{"compound": "substitutional S at the Co site 1.9 Å below the Co/Si-terminated CoSi₂(110) surface", "method": "BEEF-vdW on rescaled rev-vdW-DF2 geometries", "remark": "the same calculation in rev-vdW-DF2 missed its lab check on pure metals; metastable, as the impurity lies over 1 eV lower away from the site", "substitution energy (S taken from gaseous H2S minus H2, Co returned to ferromagnetic solid Co) [eV]": 2.11, "segregation energy (from the like site 3.8 Å deep, negative if this site is favored) [eV]": -0.09}
{"compound": "Sc in place of one Si atom 4.2 Å below the Si-terminated MnP-type RhSi(011) surface", "system": "axes b < a < c", "method": "RPBE on rescaled rev-vdW-DF2 geometries", "remark": "the same calculation in rev-vdW-DF2 missed its lab check on pure metals", "substitution energy (Sc taken from solid Sc, Si returned to solid Si) [eV]": 1.06}